DFT results

## strontium yttrium gold telluride SrYAuTe₃ (Cmcm, #63)
r2SCAN+rVV10 results
band centre from the valence band top (filled shells, Te 5p): -2.77 eV

## K2Cu2ThTe4 (C2/m)
r2SCAN+rVV10 results
band centre from the valence band top (filled shells, Th 5f): -1.68 eV
electrons per atom (filled shells, Te 5s): 1.7
band centre from the valence band top (filled shells, Te 5s): -11.14 eV
electrons per atom (filled shells, Te 5p): 4.8
band centre from the valence band top (filled shells, Te 5p): -2.76 eV

## cesium rubidium gadolinium telluride CsRbGd₂Te₄ (P6̄m2, #187)
r2SCAN+rVV10 results
band centre from the valence band top (filled shells, Gd 4f): -5.02 eV
electrons per atom (filled shells, Te 5s): 1.7
band centre from the valence band top (filled shells, Te 5s): -9.98 eV
electrons per atom (filled shells, Te 5p): 4.8
band centre from the valence band top (filled shells, Te 5p): -1.50 eV

## Cu₂NaAsSe₄ (I4̄2m, #121)
DFT-r2SCAN results
band centre from the valence band top (filled shells, Se 4p): -3.24 eV

## Ga₂SeS₂ (Cc, #9)
DFT-r2SCAN results
band centre from the valence band top (filled shells, S 3p): -2.58 eV

## barium bismuth selenide BaBiSe₃ (C2/m, #12)
r2SCAN+rVV10 results
band centre from the valence band top (filled shells, Se 4p): -1.91 eV

## PdRb₄P₂S₈ (P1̄, #2)
r2SCAN+rVV10 results
band centre from the valence band top (filled shells, S 3p): -2.28 eV

## BaLi₂GeSe₂S₂ (C2, #5)
DFT-r2SCAN results
band centre from the valence band top (filled shells, Se 4p): -1.61 eV
electrons per atom (filled shells, S 3p): 5.0
band centre from the valence band top (filled shells, S 3p): -1.99 eV

## thallium nickel sulfide Tl₂Ni₃S₄ (Fmmm, #69)
DFT-r2SCAN results
band centre from the valence band top (filled shells, S 3p): -3.61 eV

## ZnGe2Cl6 (C2/c)
r2SCAN+rVV10 results
band centre from the valence band top (filled shells, Cl 3p): -2.64 eV

## Tl3Y3HfS8 (R-3m)
r2SCAN+rVV10 results
band centre from the valence band top (filled shells, S 3p): -2.59 eV

## cesium gallium titanium bromide Cs₂GaTiBr₆ (Immm, #71)
r2SCAN+U+rVV10 results
band centre from the valence band top (filled shells, Ti 3d): -1.99 eV
electrons per atom (filled shells, Br 4p): 5.5
band centre from the valence band top (filled shells, Br 4p): -2.40 eV

## PuP₂H₈Cl₆ (Fm3̄m, #225)
r2SCAN+rVV10 results
band centre from the valence band top (filled shells, H 1s): -6.06 eV
electrons per atom (filled shells, Cl 3p): 5.4
band centre from the valence band top (filled shells, Cl 3p): -2.30 eV

## potassium tin bromide K₃Sn₂Br₇ (I4/mmm, #139)
r2SCAN+rVV10 results
band centre from the valence band top (filled shells, Br 4p): -3.62 eV

## yttrium hafnium cobalt arsenide YHfCoAs₂ (P6₃mc, #186)
DFT-r2SCAN results
band centre from the valence band top (filled shells, As 4s): -12.03 eV
electrons per atom (filled shells, As 4p): 3.9
band centre from the valence band top (filled shells, As 4p): -4.10 eV

## GeAsP (P2₁, #4)
r2SCAN+rVV10 results
band centre from the valence band top (filled shells, As 4p): -3.20 eV
electrons per atom (filled shells, P 3p): 3.5
band centre from the valence band top (filled shells, P 3p): -3.23 eV

## CeSe₂Br₂ (C2/m, #12)
r2SCAN+rVV10 results
band centre from the valence band top (filled shells, Br 4p): -2.54 eV

## Pb₄AtBr₇ (P3m1, #156)
r2SCAN+rVV10 results
band centre from the valence band top (filled shells, Br 4p): -2.06 eV

## Cs2NbSBr5 (I4mm)
r2SCAN+rVV10 results
band centre from the valence band top (filled shells, Br 4p): -1.70 eV

## lithium thallium gold telluride LiTl₂AuTe₂ (Ibam, #72)
r2SCAN+rVV10 results
band centre from the valence band top (filled shells, Te 5s): -11.08 eV
electrons per atom (filled shells, Te 5p): 4.6
band centre from the valence band top (filled shells, Te 5p): -2.41 eV

## LaSrPS (R3m, #160)
r2SCAN+rVV10 results
band centre from the valence band top (filled shells, S 3p): -2.47 eV

## thallium cadmium tin sulfide Tl₂CdSnS₄ (I4̄2m, #121)
r2SCAN+rVV10 results
band centre from the valence band top (filled shells, Sn 5s): -8.61 eV
electrons per atom (filled shells, Sn 5p): 2.0
electrons per atom (filled shells, S 3p): 4.7
band centre from the valence band top (filled shells, S 3p): -2.47 eV

## potassium trithiostannate (P1̄, #2)
r2SCAN+rVV10 results
band centre from the valence band top (filled shells, S 3p): -1.23 eV

## RbAgThS3 (Cmcm)
r2SCAN+rVV10 results
band centre from the valence band top (filled shells, Th 5f): -1.09 eV
electrons per atom (filled shells, S 3p): 4.8
band centre from the valence band top (filled shells, S 3p): -1.78 eV